When Pt₂Co₃ in R3̄m, no. 166 is calculated with HSE, the calculated band gap E_g is 0.00 eV.
When CsKSe in F-43m is calculated with HSE, the calculated band gap E_g is 2.68 eV.
When InGaAlSb3 in Cm is calculated with B1WC, the calculated band gap E_g is 0.95 eV.
When Mg₂V₂IBr₇ in Cm, no. 8 is calculated with evGW@r²SCAN (remark: not the ground state), the calculated band gap E_g is 4.65 eV.
We ran DD-r²SCANH on zincblende strontium oxide and found that its calculated band gap E_g is 5.30 eV. Experimentally, SrO (rock-salt, Fm-3m) has a band gap of 5.9 eV.
We ran GGA-PBEsol on Lu₂RuNi₃ in R3̄m, no. 166 (ε_biax = -3.6% in the (101̄0) plane) and found that its calculated band gap E_g is 0.00 eV.
We ran r²SCAN+rVV10 on CaYNi₂ in P4/mmm, no. 123 (same cell size and shape as CaYPt₂) and found that its calculated band gap E_g is 0.00 eV.
When SrNbIr₂Al in I4̄m2, no. 119 is calculated with v2-sregTM, the calculated band gap E_g is 0.00 eV.